Calculated properties

Formula	Symmetry	Case	Theory	Computed band-gap energy [eV]	lab value
HfMnPt₂	I4/mmm	-	DFT-LDA	0.00	-
Ta₂O₅	Pmmn	-	GW (G₀W₀@r²SCAN)	3.87	Ta2O5 (phase not stated): band gap = 4.0 eV
Mg₂OS	Pmmn	-0.8% biaxial strain parallel to (001)	DD-PBE0	4.87	-
W	Pm3̄n	-	BEEF-vdW	0.00	band gap = 0 eV (β, a metal, no gap)